Simulation summary

r2SCAN gives ZrSi2 in Cmcm an elastic constant C12 of 77.0 GPa, an elastic constant C13 of 87.0 GPa and an elastic constant C33 of 298 GPa.